According to r2SCAN, Zn3Pd2Mg3 (Cmcm) has a ρλ product along the least favorable axis of 12.7 ×10⁻¹⁶ Ω m².